hexagonal hafnium diboride by PBEsol → formation energy -1.09 eV per atom [expt.: formation enthalpy -335.98 kJ/mol (AlB2 type, 298 K)]